thermal ALD of ScSi on Sc/Si-terminated ScSi(010) (axes c < a < b) from Sc(Me-amd)3, then SiH3Cl, doses: 10 Pa for 2 s then 100 Pa for 10 s, with 5 s purges, Me-amd: N,N'-dimethylacetamidinate | a mean-field microkinetic model on rev-vdW-DF2 (worse than guessing on published processes) (remark: this model missed its lab check; the model has no silicide that is richer in Si; the model has no sink for the precursor's carbon, so any that stays limits growth; no growth of ScSi, with solid C favoured; that may be false, as this functional puts deposition too far uphill) | net Sc growth per cycle (200 °C) 0.00 atoms/nm²